Computed values

AM05 predicts that rock salt TiC has an electronic DOS in a window of about ±0.2 eV centered on the Fermi energy of 0.149 states/eV per atom, a directionally averaged bare plasma frequency of 3.579 eV and a ρ × λ (directional average) of 23.82 10⁻¹⁶ Ω m².
LDA predicts that Ti4S3O3 in C2 has an electronic DOS in a window of about ±0.2 eV centered on the Fermi energy of 0.722 states/eV per atom and a maximum local spin moment of 0.000 μ_B.